Computed values

Compound  Symmetry  System  Method  Remark  Result
gaseous acnac  -  name: the neutral radical of the 4-methylamino-3-penten-2-onato ligand  ωB97M-V//ωB97X-D3(BJ)  not checked against measurements  vertical ionization energy 8.64 eV; adiabatic ionization energy (the cation is rearranged) 6.00 eV; vertical electron affinity 1.83 eV; anion vertical detachment energy 2.55 eV
dried non-crystalline SiO₂ featuring exposed, strained Si sites and free OH groups at an areal density of 1.4 nm⁻²  -  reaction [C4H9S]* + Hf(NMe2)4 → NMe2* + [C4H9S]Hf(NMe2)3 (Hf(NMe2)4 = tetrakis(dimethylamido)hafnium) at a full inhibitor layer of butanethiol (bound by BuSH → C4H9S* + H*; 0.7 per nm²), slab cell with a surface area of 1.45 nm²  HSE06-D3(BJ)//r2SCAN+rVV10  not checked against measurements; an unconfirmed saddle; one patch of a glass that a learned potential made; the slab has a lower form  transition-state energy (relative to the separated reactants) -0.49 eV; activation barrier (from the adsorbed state) 1.67 eV
NiAl(110) at a terrace Cl density of 4.3 per nm²  -  etch step *NiCl + *Cl → NiCl2(g) (the Ni is an adatom, and takes Cl from the terrace), A = 0.92 nm² per surface cell  r2SCAN+rVV10  -  zero-point correction to the activation barrier (from the start of the path) 0.00 eV
YPt₂Sn  P6₃/mmc, no. 194  r2SCAN-relaxed structure  r2SCAN meta-GGA  -  mean Fermi velocity 6.88 ×10⁵ m/s
amorphous phase of In-Ga-Zn-O with 1:3:6 cation stoichiometry  -  Zn atom (neighbours O at 1.89 and 1.90 Å; nearest metal Zn at 2.63 Å; 1.75 Å from the defect) with the most spin in its sphere at an O vacancy holding one H (charge 0; as H on metal; the missing O was bonded to 1 Ga and 3 Zn; nearest metals Zn at 1.6 Å, Zn at 1.7 Å, Zn at 1.8 Å, Zn at 3.5 Å and Zn at 3.5 Å)  LAK on r2SCAN geometries  a learned potential made the glass; this form is never the stable one in HSE06  net s spin on the atom (in its PAW sphere) 0.104 electrons; net p spin on the atom (in its PAW sphere) 0.076 electrons; net d spin on the atom (in its PAW sphere) 0.001 electrons
zinc-blende GeSi  F-43m, no. 216  La atom occupying a Si lattice site (La_{Si})  G₀W₀@r2SCAN + r2SCAN relaxation energies  not converged with the cell's size; less sure for a partly filled d or f shell; a charge may not be stable; not checked against measurements  transition level above valence band (+1/0) 0.57 eV; transition level above valence band (0/-1) 0.65 eV
inverse perovskite Ba3PbO  Pm-3m  r2SCAN structure  HSE06 + Boltzmann transport with a constant relaxation time  the same calculation in r2SCAN missed its lab check on Hall coefficients for a constant mean free path; without dispersion, so weakly bound layers or chains may lie too far apart; its Fermi surface is small, so slight doping could change this greatly; it has a gap, or nearly one, in some functional, so may be no metal; the mean Hall coefficient's sign depends on the scattering that is assumed; may not be converged  ordinary weak-field Hall coefficient at 295 K (negative if electron-like) 80.8 ×10⁻¹⁰ m³/C
amorphous InGaZnO4 of low density (5.53 g/cm³)  -  O atom (bonded to 1 In, 2 Ga and 1 Zn; 2.96 Å from the defect) at interstitial H (charge -1; as a hydroxyl; nearest metals Ga at 2.3 Å, Ga at 2.4 Å, Ga at 3.0 Å, Ga at 3.0 Å and Ga at 3.1 Å)  LAK on r2SCAN geometries  such values missed their lab check; a learned potential made the glass; metals trap two of the electrons, and in HSE06 such forms are almost never as stable as charge +1; includes a lasting rearrangement of the glass  quadrupole coupling C_Q of ¹⁷O 3.05 MHz
Al₅Mo  R-3c, no. 167  randomly distributed substitutional Al on Mo sites, concentration 38% on the molybdenum sublattice, 6.2 per 100 sites overall, frozen ions, orientationally averaged  PBEsol + Kubo-Greenwood  not checked against measurements  residual resistivity 100 μΩ cm; residual resistivity per defect concentration 16 μΩ cm per % of sites
ML MoS₂  -  one impact of a neutral 5 eV H atom, normal impact, aim point at in-plane distances of 1.44 and 1.89 Å from two outermost-layer S atoms, sample at 0 K, depths referenced to the topmost host atom, negative outward  r2SCAN molecular dynamics  one trajectory, not a mean  kinetic energy of the slab (at 0.3 fs) 0.00 eV; kinetic energy of the slab (at 2.3 fs) 0.00 eV; kinetic energy of the slab (at 4.3 fs) 0.00 eV; kinetic energy of the slab (at 6.3 fs) 0.00 eV; kinetic energy of the slab (at 8.3 fs) 0.01 eV; kinetic energy of the slab (at 10.5 fs) 0.02 eV
t-Hf₀.₅Zr₀.₅O₂ (110) slab in vacuum (P42/nmc, 2 cation layers)  -  cations ordered in alternating Hf and Zr planes, 2 H₂O added to each face of the 26 Å² surface cell, Miller indices for a 3.6 × 3.6 × 5.2 Å cell  r2SCAN+rVV10  not checked against measurements  surface stress along the cell's 5.06 Å edge (positive if tensile) -0.67 N/m; surface stress perpendicular to the cell's 5.06 Å edge (positive if tensile) -0.76 N/m; magnitude of the shear surface stress along the cell's 5.06 Å edge 0.03 N/m
Cu  Fm-3m, no. 225  decohesion at a (111) layer of silver atoms substituting for copper, 4.52 Ag atoms/nm² (1 per 4 primitive surface cells), charge-neutral supercell, cleaved between atomic layers 2.06 Å apart  r2SCAN meta-GGA  -  rigid separation energy (at a rigid opening of 0.25 Å) 0.249 J/m²; rigid separation energy (at a rigid opening of 0.45 Å) 0.626 J/m²; rigid separation energy (at a rigid opening of 0.65 Å) 1.018 J/m²; rigid separation energy (at a rigid opening of 0.9 Å) 1.455 J/m²; rigid separation energy (at a rigid opening of 1.4 Å) 2.084 J/m²; rigid separation energy (at a rigid opening of 2.2 Å) 2.585 J/m²
bimolecular gas-phase insertion step SiH₂ + Ti(CH₃)Cl₃ → Ti(SiH₂CH₃)Cl₃  -  -  ωB97M-V//ωB97X-D3(BJ)  this method missed its lab check on transition metals' reaction enthalpies  reaction enthalpy at 298 K -225.2 kJ/mol; Gibbs energy of reaction at 100 °C and 1 bar -169.1 kJ/mol; Gibbs energy of reaction at 200 °C and 1 bar -152.8 kJ/mol; Gibbs energy of reaction at 300 °C and 1 bar -136.4 kJ/mol; Gibbs energy of reaction at 400 °C and 1 bar -119.9 kJ/mol
two-atom system of uncharged Be and Ir in free space  -  for the lowest state found, signed by the polarity of the iridium end  scalar-relativistic r2SCAN  -  dipole moment (1.6 Å apart) -0.35 D
wurtzite GaN  P63mc  Ni on Ga's site, charge 0, spin 3/2, about C3v symmetry, nucleus: Ni with 4 N at 1.94 to 1.95 Å, part of the defect and with the most spin  r2SCAN on HSE06 geometries  transition-metal guests' couplings missed their lab check; the orbital term is left out, and may be large  axial ⁶¹Ni hyperfine coupling b (A∥ = a + 2b) 0.73 MHz
4H-SiC  -  Co atom occupying a Si lattice site (Co_{Si}), at the h site of Si, total magnetic moment 3 μ_B for q = 0 and 4 μ_B for q = -1, metastable configuration for q = 0  r2SCAN meta-GGA  the spin is unsure; a lower electronic state was found; such barriers missed their lab check, and real ones can be far lower  classical capture barrier from the configuration-coordinate curves (electron capture at charge 0) 1.68 eV; Marcus capture barrier (electron capture at charge 0) 1.99 eV; Marcus capture barrier (hole capture at charge -1) 0.24 eV
the gas-phase reaction CuH → Cu + H  -  -  ωB97M(2)//PBE0-D3(BJ)  not checked against measurements  bond dissociation enthalpy at 298 K 271.2 kJ/mol
2H-MoS₂ (space group P63/mmc) with As replacing 2.08% of the S atoms (7.7×10²⁰ cm⁻³)  -  layered bulk crystal, periodic neutral dopants, pristine r2SCAN+rVV10 cell, no SOC  r2SCAN on r2SCAN+rVV10 geometries  not checked against measurements  band velocity relative to the undoped band's (corrected for the array's band folding, at the Fermi surface) 0.96; spectral weight kept by the unfolded band (at the Fermi surface) 90 %; share of the band on As (at the Fermi surface) 3.6 %; share of the band on the replaced atom before doping (at the Fermi surface) 0.7 %
gas-phase DEA pathway of GeH₃(NCO) with GeH₃⁻ as the ionic fragment and NCO as the neutral fragment  -  -  CCSD(T)//ωB97X-D3(BJ)  not checked against measurements  thermochemical threshold energy at 0 K 2.60 eV
otherwise H-terminated Si(001)-2×1  -  band of the Ge-C stretch of CH3 bonded to Ge (one mode per cell) at the reacting site after the step SiH3CH3(g) → SiH3* + CH3* (at neighbouring atoms of two dimers in one row (bare Ge and bare Ge)), A_cell = 2.4 nm²  r2SCAN+rVV10  not checked against measurements; this method's intensities are noisy on Si and Ge, and weak ones by twofold or more; the product may have lower forms  infrared intensity (per cell, field normal to the surface) 1.5 km/mol
InF₃ (01-12) surface  -  ligand transfer F* + HCl → Cl* + HF, which hands Cl to a top In atom (originally bonded to 6 F), A = 1.17 nm² per surface cell  transition-state theory on HSE06-D3(BJ)//r2SCAN+rVV10  r2SCAN+rVV10 missed its lab check on barriers  log10 of the rate of crossing the barrier in s⁻¹ (from the gas at 1 Torr, per free site, 250 °C) 4.8; log10 of the rate of crossing the barrier in s⁻¹ (from the gas at 1 Torr, per free site, 350 °C) 4.5; log10 of the rate constant of crossing the barrier in s⁻¹ (from the adsorbed state, 150 °C) 11.8; log10 of the rate constant of crossing the barrier in s⁻¹ (from the adsorbed state, 250 °C) 11.9; log10 of the rate constant of crossing the barrier in s⁻¹ (from the adsorbed state, 350 °C) 12.0
non-crystalline Ga-Zn oxide of metal composition Ga:Zn = 5:1  -  O atom (of a hydroxyl; neighbours Ga at 1.88 Å (which has 4 O), Ga at 2.00 Å (5 O); H at 0.975 Å; 0.97 Å from the defect) at interstitial H (charge -1; as a hydroxyl; nearest metals Ga at 2.4 Å, Ga at 2.6 Å, Ga at 2.6 Å, Ga at 2.8 Å and Zn at 2.8 Å)  r2SCAN ΔSCF  a learned potential made the glass; it may ionize in a larger cell; metals trap two of the electrons, and in HSE06 such forms are almost never as stable as charge +1; includes a lasting rearrangement of the glass; without the cell's charged background, about 0.2 eV higher per unit of positive charge  core-level O 1s binding-energy shift (relative to its element's mean in the defect-free film) 1.57 eV
α-AlF₃(11-20)  -  reaction Al* + CO(g) → Al(CO)* at a top Al atom (originally bonded to 5 F), A = 1.39 nm² per surface cell  rev-vdW-DF2//r2SCAN+rVV10  not checked against measurements  reaction energy of the ligand's uptake -0.75 eV
two-atom system of uncharged Mg and Tl in free space  -  lowest state found, referenced to the free atoms  scalar-relativistic LDA  not checked against measurements; lacks spin-orbit coupling, which matters here  interaction energy (2.6 Å apart) -0.578 eV; interaction energy (2.8 Å apart) -0.703 eV